{"formula": "a-SiO2 surface, OH coverage 4.1 nm⁻²", "case": "etch step (*O)SiF3 + HF(g) + NH3(g) → *OH + NH3(g) + SiF4(g) (HF breaking the last Si-O back bond, with NH3 as the proton's relay; once the site has reacted with 2 HF), initial Si site coordination: 3 F at 1.57/1.57/1.57 Å + 1 O at 1.59 Å, A_cell = 1.45 nm²", "xc": "ωB97M-V//r²SCAN+rVV10", "remark": "not checked against measurements; a structure isn't fully relaxed; one patch of a glass that a learned potential made; one site of one small amorphous model; the surface is metastable, as it has a lower form", "overall reaction energy, separated reactants to separated products [eV]": 0.00, "lowest reaction energy found among the sites, separated reactants to separated products [eV]": -0.11, "E(adsorbed products) − E(separated reactants) [eV]": -0.93}
{"formula": "amorphous Ga2O3", "case": "O atom (bonded to 3 Ga; 3.56 Å from the defect) at interstitial H (charge +1; as a hydroxyl; nearest metals Ga at 2.4 Å, Ga at 2.4 Å, Ga at 2.6 Å, Ga at 2.7 Å and Ga at 3.4 Å)", "xc": "r2SCAN", "remark": "such values missed their lab check; a learned potential made the glass", "NQCC C_Q for ¹⁷O [MHz]": -5.31, "EFG asymmetry parameter η": 0.84}
{"formula": "V_O defect in amorphous In-Sn oxide, In/Sn = 1/1", "case": "averaged across sites, EF at the CBM, relative to half the O2 energy", "xc": "r2SCAN", "remark": "a learned potential made the glass; not checked against measurements; some of its traps are shallow in r2SCAN, and may ionise in a larger cell", "E_f (q = 0) [eV]": 3.19}
{"formula": "near-interfacial O_i defect in an a-SiO2/a-InGaZnO4 stack", "case": "site 5.7 Å into a-InGaZnO4 as measured from interface 1, bonding partners 1 In + 1 O + 1 Zn and 2 Ga + 1 In + 1 Zn in charge states +2 and -2, respectively", "xc": "r2SCAN", "remark": "one site in one model; shallow levels aren't counted; includes a wider rearrangement of the stack; the defect moves or rebonds away from this site; its depth differs with its charge", "energetically favored charge state with the Fermi level at the top of the valence band of amorphous InGaZnO4 [e]": 2, "thermodynamically stable charge state for EF at the a-InGaZnO4 CBM [e]": -2}
{"formula": "3C-SiC", "sg": "F-43m", "case": "P on Si's site next to a vacancy of C, 3C polytype, charge 0, spin 1/2, about Cs symmetry, nucleus: Si with 3 C at 1.88 to 1.98 Å, 3.03 Å from the atom with the most spin, mean of 2 alike", "xc": "HSE06", "atomic spin population (Voronoi partitioning) [electrons]": 0.079, "s contribution to the site's PAW-sphere spin magnetisation [electrons]": 0.003, "spin-up minus spin-down p occupation in the atom's PAW sphere [electrons]": 0.010, "d contribution to the site's PAW-sphere spin magnetisation [electrons]": 0.013}
{"formula": "the reaction Al(CH3)F2* → AlF2* + CH3* on Al-terminated NiAl(100)", "xc": "rev-vdW-DF2", "remark": "this method missed its lab check", "forward activation barrier from the adsorbed reactant [eV]": 0.58, "transition-state energy relative to the gas-phase reactant [eV]": -1.94}
{"formula": "amorphous In-Ga-Zn oxide (In:Ga:Zn = 4:1:1)", "case": "O atom (bonded to 4 In; to 3 In without the defect; 3.45 Å from the defect) at an O vacancy holding one H (charge -1; as H on metal; the missing O was bonded to 3 In; nearest metals In at 1.4 Å, In at 2.2 Å, In at 2.6 Å, In at 3.6 Å and Ga at 3.8 Å)", "xc": "r2SCAN", "remark": "such values missed their lab check; a learned potential made the glass; metals trap two of the electrons, and in HSE06 such forms are almost never as stable as charge +1; includes a lasting rearrangement of the glass", "NQCC C_Q for ¹⁷O [MHz]": 3.02, "EFG asymmetry parameter η": 0.34}
{"formula": "amorphous Ga-Zn oxide (Ga:Zn = 5:1)", "case": "O atom (neighbours Ga at 1.80 Å (which has 4 O), Ga at 1.86 Å (6 O), Ga at 2.33 Å (5 O); 3.69 Å from the defect) at an O vacancy (charge 0; the missing O was bonded to 3 Ga; nearest metals Ga at 1.3 Å, Ga at 1.4 Å, Ga at 3.0 Å, Ga at 3.2 Å and Ga at 3.5 Å)", "xc": "LAK ΔSCF on r²SCAN geometries", "remark": "not checked against measurements; a learned potential made the glass; includes a lasting rearrangement of the glass", "O 1s BE shift vs. mean O BE of the defect-free film [eV]": -1.12}
{"formula": "Mo at the Σ5 (210)[001] symmetric tilt grain boundary in fcc Cu", "case": "substitutional at Cu site, 7.0 solute atoms/nm²", "xc": "r²SCAN + Landauer transport", "remark": "this method missed its lab check on pure metals' clean boundaries; may not be converged", "additional specific resistance due to the solute [fΩ m²]": 0.901, "areal resistance [fΩ m²]": 1.04, "average probability of electron reflection [%]": 54.7, "areal Landauer conductance [×10¹⁵ S/m²]": 0.5248}
{"formula": "reaction Mo(C6H6)(CO)3* + O* → Mo(cyclo[CCHCHCHCHCH])(CO)3* + OH* on Mo(110) precovered with 9.1 O per nm²", "case": "supercell area of 1.75 nm²", "xc": "rev-vdW-DF2", "remark": "this method missed its lab check on clean surfaces' barriers; the barrier may be far too high, as the path may not begin at the reactant's lowest pose; the clean surface's cell may differ in width; it binds differently on the clean surface", "change in transition-state energy from the clean surface, with both energies relative to the gas [eV]": 1.78}
{"formula": "initially bare rutile GeO2(110), after adsorbing 2.8 HF per nm²", "case": "reaction HF(g) → HF(surface, split or whole), 1.07 nm² cell", "xc": "(RPA+rSE)@PBEsol//r²SCAN+rVV10", "remark": "not checked against measurements; sensitive to the slab's thickness", "average reaction energy from zero to this coverage [eV]": -1.72}
{"formula": "amorphous phase of In-Ga-Zn-O with 2:3:1 cation stoichiometry", "case": "Ga atom (with a share of the trapped electrons; neighbours O at 1.91, 1.92 and 1.93 Å; nearest metal Ga at 2.47 Å; 2.02 Å from the defect) at an O vacancy (charge 0; the missing O was bonded to 2 Ga and 1 Zn; nearest metals Ga at 0.9 Å, Ga at 2.0 Å, Zn at 2.2 Å, Zn at 2.9 Å and Ga at 3.2 Å)", "xc": "LAK ΔSCF on r²SCAN geometries", "remark": "not checked against measurements; a learned potential made the glass; includes a lasting rearrangement of the glass", "Ga 2p BE shift vs. mean Ga BE of the defect-free film [eV]": -0.20}